Simulation summary

HfPtS2Se2 (C2/m, no. 12) by DFT-LDA -> formation energy -0.95 eV atom⁻¹
niobium vanadium nitride NbVN (P31m, no. 157) by TM -> formation energy -0.98 eV atom⁻¹
In4PAs2Sb (P-42m) by PBEsol+D3 (remark: doubtful: it includes the strain energy of another functional's geometry) -> formation energy -0.14 eV atom⁻¹
KRbMgZn2Se4 (Cm, no. 8) by DFT-LDA -> formation energy -1.06 eV atom⁻¹
ordered Mg0.5Zn0.5Sr (Fm-3m, no. 225) by r2SCAN meta-GGA -> formation energy -0.06 eV atom⁻¹
ordered Hf0.25Ti0.75N (Pmmm, no. 47) by PBEsol+SOC (remark: doubtful: it includes the strain energy of another functional's geometry) -> formation energy -1.92 eV atom⁻¹
lanthanum copper telluride LaCuTe2 (Pmma, no. 51) by r2SCAN meta-GGA -> formation energy -1.04 eV atom⁻¹
hafnium gallium tin nitride Hf4GaSnN2 (P-6m2, no. 187) by MACE-MPA-0 (machine-learned potential) -> formation energy -1.09 eV atom⁻¹
Ga2SSe2 (Cm) by r2SCAN meta-GGA -> formation energy -0.73 eV atom⁻¹
MgSc2Ir (Fm-3m) by optPBE-vdW -> formation energy -0.60 eV atom⁻¹
lutetium palladium silicide LuPd2Si2 (I4/mmm, no. 139) by GGA-PBEsol -> formation energy -0.95 eV atom⁻¹
ordered Ti0.5Hf0.5Cr2 (F-43m, no. 216) by GGA-PBEsol -> formation energy -0.10 eV atom⁻¹
potassium thallium barium bromide KTlBa2Br6 (R3, no. 146) by PET-OMat-S (machine-learned potential) -> formation energy -1.97 eV atom⁻¹
SrSnP (P4/nmm) by HSE06 hybrid DFT -> formation energy -0.80 eV atom⁻¹
Li2TlBiI4Br2 (P1, no. 1) by PBEsol+D3(BJ) -> formation energy -1.28 eV atom⁻¹
Cs2Rb2OIBr (I4mm, no. 107) by optB88-vdW -> formation energy -1.91 eV atom⁻¹
SrZnAsH (P3m1) by RPA@r2SCAN -> formation energy -0.82 eV atom⁻¹
calcium nitride hydride (P-3m1, no. 164) by r2SCAN meta-GGA -> formation energy -0.87 eV atom⁻¹
YIr2GeP (I4mm) by PET-OMat-S (machine-learned potential) -> formation energy -0.85 eV atom⁻¹
yttrium gallium telluride YGaTe2 (Amm2, no. 38) by HSE06 hybrid DFT -> formation energy -1.14 eV atom⁻¹
barium iridium rhodium carbide BaIrRhC2 (I-4m2, no. 119) by r2SCAN meta-GGA (remark: doubtful: two programs disagree under PBEsol) -> formation energy 0.02 eV atom⁻¹
In2Ga3As3P2 (R3m, no. 160) by r2SCAN meta-GGA -> formation energy -0.41 eV atom⁻¹
ordered InP0.5As0.5 (P21/m, no. 11) by GGA-PBEsol -> formation energy -0.07 eV atom⁻¹
Pb5SnTe6 (C2/m) by PET-MAD-S 1.6 (machine-learned potential) -> formation energy -0.48 eV atom⁻¹
TaSi3Ge4 (Pm, no. 6) by r2SCAN meta-GGA -> formation energy 0.38 eV atom⁻¹
BaMg2As2 (I4/mmm) by r2SCAN meta-GGA -> formation energy -1.12 eV atom⁻¹
lanthanum yttrium scandium oxide La2YScO6 (P1, no. 1) by SevenNet-0 (machine-learned potential) -> formation energy -3.53 eV atom⁻¹
copper mercury aluminum sulfide CuHg2AlS4 (I-4, no. 82) by GGA-PBEsol -> formation energy -0.50 eV atom⁻¹
HgMg2ZnSeTe3 (Amm2, no. 38) by HSE06 hybrid DFT -> formation energy -0.77 eV atom⁻¹
ordered K0.2Na0.8Cl (R-3m, no. 166) by DFT-LDA -> formation energy -2.04 eV atom⁻¹
Rb2AcBiS4 (P2/m) by r2SCAN+SOC -> formation energy -1.51 eV atom⁻¹
NaGaGeO4 (I-4) by r2SCAN meta-GGA -> formation energy -2.00 eV atom⁻¹